chalcopyrite As2SiZn in I-42d was studied in DFT-PBEsol (remark: doubtful), where its static relative permittivity equals 14.5.